Na2OsBr6 (Fm-3m) | HSEsol | calculated energy band gap 0.00 eV
ordered In0.6Al0.4Sb (I-4m2), on the lattice of Ga3Al2Sb5 | r2SCAN+D3(BJ) | calculated energy band gap 1.24 eV
MnNiS2 (R-3m) | DFT (LDA) | calculated energy band gap 0.00 eV
ZrSiC2 (P63mc) | DFT-HSE06 | calculated energy band gap 1.27 eV